gallium dangling bond back-bonded to three nitrogen atoms near the interface of SiO2 on polar GaN faces, 0.7 Å into the GaN from interface 1, the Ga face, (0001), of GaN against SiO2, total charge 0, reaction: Ga• + NH3 → Ga-NH2 + H; r2SCAN (remark: one path at one site in one model; the released atom ends up bonded, not free; only H's modes are counted, with one too many at the saddle; not checked against measurements); ΔZPE of the forward barrier for H -0.175 eV; zero-point energy contribution to the forward reaction barrier for deuterium -0.124 eV; zero-point contribution to the barrier of the back reaction with hydrogen -0.036 eV; ZPE correction to the reverse activation energy (D) -0.025 eV; reaction ZPE change, products minus reactants, with ¹H -0.139 eV; zero-point energy contribution to ΔE of reaction, with deuterium -0.098 eV
amorphous ternary oxide containing gallium and zinc in a mole ratio of 1 to 5, Zn atom (neighbours O at 1.88, 1.96 and 2.02 Å; H at 1.66 Å; nearest metal Zn at 2.84 Å; 1.66 Å from the defect) at an O vacancy holding one H (charge -1; as H on metal; the missing O was bonded to 1 Ga and 3 Zn; nearest metals Zn at 1.4 Å, Zn at 1.9 Å, Zn at 2.0 Å, Ga at 2.3 Å and Zn at 3.3 Å); HSE06 on r²SCAN geometries (remark: such values missed their lab check; a learned potential made the glass; it may ionize in a larger cell; metals trap two of the electrons, and in HSE06 such forms are almost never as stable as charge +1); nuclear quadrupole coupling constant C_Q of ⁶⁷Zn 14.9 MHz; ηQ 0.64
the reaction tmm* → CH2C(CH)CH2* + H* on Ru(10-15), tmm: trimethylenemethane; r²SCAN+rVV10//rev-vdW-DF2 (remark: not checked against measurements); reaction energy relative to isolated adsorbed species, without coadsorbate interactions -0.43 eV
diamond cubic Si [Fd-3m, No. 227], sulfur–carbon complex (S_{Si}–C_{Si}), charge +1, spin 1/2, about C3v symmetry, nucleus: Si with 4 Si at 2.34 to 2.41 Å, 3.75 Å from the atom with the most spin, mean of 6 alike; r²SCAN on HSE06 geometries (remark: sensitive to the k-mesh); local spin population from Voronoi analysis 0.013 electrons
H/O/TiN(111) with a full O layer on the next-layer N sites and an H:O ratio of 1:3, H sitting on O, reaction pyridine → C5H4N* + H* (by C-H scission), 0.93 nm² cell; r²SCAN+rVV10 (remark: this method missed its lab check on barriers; from a constrained structure, not a true saddle); activation energy Ea referenced to the adsorbed state 3.72 eV; energy of the transition state with respect to the separated reactants 2.90 eV
H-covered diamond(111), reaction CH3(g) + H* → CH4(g) (abstraction by a radical) at a surface C atom, 0.88 nm² cell; rev-vdW-DF2//r²SCAN+rVV10 (remark: not checked against measurements); adsorption energy of the reactant before it reacts (negative values mean binding) -0.13 eV; net reaction energy including product desorption, from separated reactants to separated products -0.34 eV; ΔE_rxn from the separated reactants to the adsorbed products, prior to desorption -0.48 eV; energy of desorption of the gaseous product 0.14 eV
the reaction CH2CH(CH)O* + O* → CHCH(CH)O* + OH* on Ir(211); harmonic transition-state theory on optB88-vdW//rev-vdW-DF2 (remark: the same calculation in rev-vdW-DF2 missed its lab check on barriers); log10 of the forward reaction rate per site in s⁻¹ at unit coverages and 200 °C -3.1; log10 of the forward reaction rate per site in s⁻¹ at unit coverages and 300 °C -0.3; log10 of the forward reaction rate per site in s⁻¹ at unit coverages and 400 °C 1.7; log10 of the reverse rate constant in s⁻¹ at 300 °C, per site at unit coverages -1.3
aqueous C4H6NO4⁻, singlet, protonated at amine N; ligand, in any protonation state: iminodiacetate; ωB97M-V/SMD//B3LYP-D4 with no outer waters; minimum donor-atom IAO partial charge -0.76 e; intrinsic atomic orbital (IAO) charge of the most positive hydrogen 0.370 e
α-cristobalite SiO2(101) with 4.9 single silanols per nm², etch step (*O)3Si(CH3) + H2O(g) → (*O)3Si(OH) + CH4(g) (H2O replacing CH3), 1.63 nm² cell; RPBE//r²SCAN+rVV10 (remark: r2SCAN+rVV10 missed its lab check on barriers); forward barrier from the adsorbed state 2.48 eV; energy of the transition state with respect to the infinitely separated reactants 2.10 eV; transition-state energy relative to the adsorbed products 3.07 eV
Sc_W defect in a free-standing 2H-WSe2 monolayer; dielectric-dependent range-separated hybrid r²SCAN (remark: such values missed their lab check); (2-/-) thermodynamic transition level above the valence band edge 2.08 eV; (2-/-) thermodynamic transition level below the conduction band edge 0.50 eV; vacuum-referenced (-1/-2) charge transition level -3.69 eV
amorphous TiO2 with 4.1×10¹⁴ OH/cm², reaction [C5H7O2]* + Ru(tmm)(CO)3 → [C5H7O2]Ru(tmm)(CO)2* + CO (Ru(tmm)(CO)3 = tricarbonyl(trimethylenemethane)ruthenium) at a full inhibitor layer of acetylacetone (enol) (bound by Hacac + OH* → C5H7O2* + H2O; 2.0 per nm²), 1.46 nm² cell; r²SCAN+rVV10 (remark: one patch of a glass that a learned potential made); Bader net atomic charge of the reacting O at the saddle point -1.23 e; Bader net atomic charge of the reacting Ru at the saddle point 0.84 e; Bader net atomic charge of the reacting C at the saddle point 1.19 e
free-standing (01-11) film of 6 cation layers cut from hexagonal (P-3m1) La2O3, indexed on a 3.9 × 3.9 × 6.1 Å cell, 2×1 cell, with 3 × (O replaced by NH) on each face per 55 Å² cell; r²SCAN+rVV10 (remark: not checked against measurements); out-of-plane distance between metal-ion layers 1 and 2, numbered from each free surface and averaged over the two 2.931 Å; out-of-plane distance between metal-ion layers 2 and 3, numbered from each free surface and averaged over the two 2.973 Å; out-of-plane distance between metal-ion layers 3 and 4, numbered from each free surface and averaged over the two 2.962 Å
In-substituted Al0.83Sc0.17N in the layered hexagonal phase, kept flat, with In at 12.5% cation-site occupancy, stress-free, one quasi-random Al34Sc8In6N48 cell; PBEsol (remark: the same calculation in HSE06 missed its lab check); calculated band gap Eg (counting any defect levels) 2.16 eV
underdense amorphous InGaZnO4 of density 4.75 g/cm³, Ga atom (bonded to 4 O; 3.68 Å from the defect) at an O vacancy holding one H (charge +1; as H on metal; the missing O was bonded to 3 In; nearest metals In at 2.2 Å, In at 2.2 Å, In at 3.0 Å, Zn at 3.2 Å and In at 3.7 Å); LAK on r²SCAN geometries (remark: such values missed their lab check; a learned potential made the glass); nuclear quadrupole coupling constant C_Q of ⁷¹Ga 19.5 MHz
polar orthorhombic (Pca21) Hf0.5Zr0.5O2 with Y on 3.12% of the cation sites and Ta on 3.12% of the cation sites, stress-free, one quasi-random Hf15Zr15YTaO64 cell; HSE06 (remark: not checked against measurements); calculated band gap Eg (counting any defect levels) 5.39 eV
bare Mo(110), C atom (in C8H10O2Ru; bonded to 3 H and C; one of 2 alike) of reacted tricarbonyl(2,3-dimethylbutadiene)ruthenium (split into C8H10O2Ru (on Mo) and CO (on Mo)), coverage 0.89 per nm²; r²SCAN on r²SCAN+rVV10 geometries (remark: other products may be lower); ground-state q_Bader(C) 0.01 e; highest minus lowest initial-state C 1s core-level shift (CLS) among like atoms 0.07 eV